At the PBEsol level, tetragonal CdMgTe2 in P-4m2 ((001) in-plane biaxial strain of -1.5%) (remark: without LO-TO splitting) shows a highest Γ-point phonon frequency of 263 cm^-1. At the MACE-MPA-0 (machine-learned potential) level, rhombohedral Ga2In3As4Sb in R3m shows an atomic volume of 28.7 Å^3/atom. At the r2SCAN level, tetragonal PdNaPS4 in I4/mcm shows a one-third of the trace of the high-frequency dielectric tensor of 5.183 and a directionally averaged long-wavelength refractive index of 2.277. According to BEEF-vdW, RbY2AgS4 in P-6m2 has an electron effective mass of 0.77 m0.